Calculated properties

Calculations on Cu2In (space group Cmcm, No. 63) (+1.5% (001) biaxial strain) with r2SCAN+D3(BJ)-ATM yield a calculated bandgap energy of 0.0 eV.

Calculations on BaPdO3 (space group P63/mmc, No. 194) with PBE0 yield a calculated bandgap energy of 3.9 eV.